## a free-standing (100) film of 6 cation layers cut from polar orthorhombic (Pca21) ZrO2, polar axis c, 1×2 cell, bare, doped with 2 Nd for Zr and 1 O vacancy per 51 Å² cell, dopants in the middle layers
PBEsol on r2SCAN+rVV10 geometries results
remark: not checked against measurements; the doped film is only metastable
solution energy (taking up hexagonal Nd2O3 and giving off monoclinic ZrO2): 0.574 eV per Nd
magnitude of the change on doping in the vacuum-level step: 0.38 eV